Calculated properties

* Tl2ReTc3O16 [P-1, #2]: HSE06 computed smallest direct gap 2.84 eV, computed fundamental gap including spin–orbit effects 2.85 eV
* FrCsS [P4/nmm, #129]: HSE06 computed smallest direct gap 2.58 eV, computed fundamental gap including spin–orbit effects 2.51 eV
* BeZnSi2As4 [I-4]: HSE06 computed smallest direct gap 1.77 eV, computed fundamental gap including spin–orbit effects 1.66 eV, ρ 4.42 g/cm3, formation energy ΔEcp relative to the most competing phases 13 meV/atom
* Ag2MgSiSe3S [Cm, #8]: HSE06 computed smallest direct gap 1.99 eV
* Ba2Al(PO4)2(OH) [P21/m]: HSE06 computed smallest direct gap 7.13 eV
* KBa2O(AsO4) [I4/mcm, #140]: HSE06 computed smallest direct gap 3.75 eV, ρ 4.88 g/cm3, formation energy ΔEcp relative to the most competing phases 55 meV/atom
* Ca3IrN [Pnma]: HSE06 computed smallest direct gap 0.26 eV, computed fundamental gap including spin–orbit effects 0.00 eV
* ZnCr(BO3)2 [R-3, #148]: HSE06 computed smallest direct gap 2.25 eV
* TiSi2O6 [C2/c]: HSE06 computed smallest direct gap 5.26 eV
* Cm2MoO6 [C2/c, #15]: r²SCAN+U computed smallest direct gap 1.46 eV
* MgIn2S4 [Fd-3m]: HSE06 computed smallest direct gap 2.75 eV, computed fundamental gap including spin–orbit effects 2.73 eV
* NaSr2IrO6 [P2_1/c, #14]: HSE06 computed smallest direct gap 1.28 eV
* MgNb2O4 [Pnnm, #58]: HSE06 computed smallest direct gap 2.24 eV, computed fundamental gap including spin–orbit effects 2.16 eV
* NaSr2Ti3ON5 [P4/nmm, #129]: HSE06 computed smallest direct gap 1.77 eV
* ZnTa2O6 [P-3, #147]: r2SCAN computed smallest direct gap 4.03 eV [experimental value: ZnTa2O6 (Pbcn): band gap 4.36 eV]
* SrPbGaTaO6 [R3]: HSE06 computed smallest direct gap 5.01 eV, computed fundamental gap including spin–orbit effects 4.35 eV
* BiWSbO6 [C2, #5]: HSE06 computed smallest direct gap 3.37 eV, computed fundamental gap including spin–orbit effects 2.95 eV
* ThTiO4 [I4_1/a, #88]: PBEsol computed smallest direct gap 3.81 eV
* LiBiO3 [R-3, #148]: HSE06 computed smallest direct gap 2.86 eV, computed fundamental gap including spin–orbit effects 2.69 eV [experimental value: LiBiO3 (Pccn): optical gap 1.63 eV (diffuse reflectance), optical gap 1.8 eV (diffuse reflectance)]
* Cs3(PF6)Te [P4/mbm, #127]: HSE06 computed smallest direct gap 2.44 eV
* chalcopyrite ZnSiP2 [I-42d]: HSE06 computed smallest direct gap 1.99 eV [experimental value: smallest direct gap 2.96 eV (chalcopyrite, 298 K, at Gamma)]
* ZnIn2TiO6 [R3]: HSE06 computed smallest direct gap 4.28 eV
* Ag2CuPS4 [I-42m, #121]: HSE06 computed smallest direct gap 1.42 eV, computed fundamental gap including spin–orbit effects 1.42 eV, ρ 4.45 g/cm3, formation energy ΔEcp relative to the most competing phases 59 meV/atom
* CuAl3O6 [R-3, #148]: r²SCAN+U computed smallest direct gap 1.65 eV